{"formula": "TlBr (thallium(I) bromide)", "case": "free-standing 2D crystal, biaxial in-plane strain ε = +1.6%", "xc": "LDA", "frequency of the lowest Γ-point optical mode (negative values denote imaginary frequencies) [cm⁻¹]": 22.43}
{"formula": "ZnCu₂", "sg": "I4/mmm", "case": "+2% isotropic strain within the (001) plane", "xc": "GGA-PBE", "frequency of the lowest Γ-point optical mode (negative values denote imaginary frequencies) [cm⁻¹]": 176.3}
{"formula": "Ti₂MoN₃", "sg": "P3̄m1", "xc": "SevenNet-0 (machine-learned potential)", "frequency of the lowest Γ-point optical mode (negative values denote imaginary frequencies) [cm⁻¹]": 96.89}
{"formula": "KSbO₂", "sg": "R3̄m", "xc": "SevenNet-0 (machine-learned potential)", "frequency of the lowest Γ-point optical mode (negative values denote imaginary frequencies) [cm⁻¹]": -195.3}
{"formula": "SiGe", "sg": "Imm2", "case": "+2% biaxial strain in the (001) plane, other dimensions held", "xc": "SevenNet-0 (machine-learned potential)", "frequency of the lowest Γ-point optical mode (negative values denote imaginary frequencies) [cm⁻¹]": 71.37}
{"formula": "HfSiC₂", "sg": "P6₃mc", "xc": "GGA-PBEsol", "frequency of the lowest Γ-point optical mode (negative values denote imaginary frequencies) [cm⁻¹]": 45.48}
{"formula": "WMo", "sg": "Cmmm", "case": "+2% isotropic strain within the (010) plane", "xc": "GGA-PBE", "frequency of the lowest Γ-point optical mode (negative values denote imaginary frequencies) [cm⁻¹]": 120.6}
{"formula": "hexagonal-diamond germanium", "sg": "P6₃/mmc", "case": "+1.2% isotropic strain within the (0001) plane", "xc": "GFN1-xTB (tight binding)", "frequency of the lowest Γ-point optical mode (negative values denote imaginary frequencies) [cm⁻¹]": 50.11}